Calculated properties

When a (1 0 0) slab of anti-K2NiF4-type Sr₄Sb₂O (7.4 Å film) is calculated with DFT (PBEsol), the average nearest-neighbor distance is 2.824 angstrom, the slab thickness between the outermost nuclei is 5.316 angstrom and the shortest interatomic distance is 2.420 angstrom.